Simulation summary

Calculations on Cd6Se3Te2S (P31m) with r2SCAN yield an average volume per atom of 30 Å³/atom.
Calculations on V4Rh (C2/m) with PBEsol (remark: without LO-TO splitting) yield a maximum zone-center phonon frequency (no LO-TO splitting) of 302 1/cm.